Calculated properties

At the DFT (PBE) level, Ca2AlF7 (Cc, #9) shows a ΔE_f of -3.72 eV per atom.

At the r2SCAN+U level, CsVF6 (R-3, #148) shows a net magnetic moment μ of 0.00 μB per atom.

At the r2SCAN+rVV10 level, Cs2NaMoBr6 (Fm-3m, #225) shows a calculated density of 4.43 g/cm^3, an energy relative to competing phases of 7 meV per atom and a cohesive energy per atom of 3.29 eV per atom.

According to r2SCAN meta-GGA, Ni3Al6Si (R-3m, #166) (no spin) has an average volume per atom of 14.1 Å³/atom.

According to DFT (PBE), TiMoBC (Cmcm, #63) has a bulk modulus B of 269 GPa.

According to r2SCAN meta-GGA, EuPSO7 (P1, #1) has a calculated bandgap of 0.56 eV.

At the DFT (PBE) level, AgF4 (P21/c, #14) shows an average volume per atom of 16.6 Å³/atom.

At the HSE06 hybrid DFT level, Ra2MgTeO6 (Fm-3m, #225) shows a calculated minimum direct energy gap of 3.57 eV.

At the r2SCAN meta-GGA level, RbIn2SbO6 (R-3) shows an average volume per atom of 18.0 Å³/atom.

At the r2SCAN meta-GGA level, Ba4Zn2Ta2O11 (I4/mmm, #139) shows a calculated density of 7.46 g/cm^3, an energy relative to competing phases of 35 meV per atom and a cohesive energy per atom of 5.96 eV per atom.

According to r2SCAN meta-GGA, RbClO4 (P21/m, #11) has a ΔE_f of -0.71 eV per atom. In experiments on RbClO4 (II), the formation enthalpy is -434.59 kJ/mol, or -0.7507 eV/atom.

According to r2SCAN meta-GGA, Eu2HF3 (Pmn21) has a maximum local moment m_max of 6.72 μ_B, a μ_0M_s of 1.85 T and an energy gain of the FM state over the most stable alternative spin configuration of 3 meV per magnetic atom.